DFT results

Formula; Symmetry; experiment; Method; Result
CaZn5; P6/mmm; -; DFT-PBEsol; DOS within ~0.2 eV of E_F 0.317 states/eV per atom
zinc-blende InP; F-43m; hole mass 0.56 m_e (300 K); SCAN; harmonic mean of the directional hole effective masses 0.134 m0